Calculated properties

Task: estimate the r²SCAN+rVV10 result for YTiGe (space group P4/nmm).
Answer: E_f -0.83 eV atom⁻¹

Task: estimate the HSEsol result for Tl3TaS4 (space group P-43m).
Answer: theoretical bandgap energy 1.57 eV
In experiments on Tl3TaS4 (I-43m), the band gap is 2.6 eV.

Q: What does HSEsol give for La4I2BrCl3 (space group Cm)?
A: The theoretical bandgap energy is 0.69 eV.

Q: What does DFT (r2SCAN) give for PdAu2Bi3 (space group R3m)?
A: The mass per unit volume is 12.68 g/cc, the ΔE vs. competing phases is 68 meV atom⁻¹, the atomization energy per atom is 3.02 eV atom⁻¹ and the electronic density of states at the Fermi level N(EF) is 0.43 per eV per atom.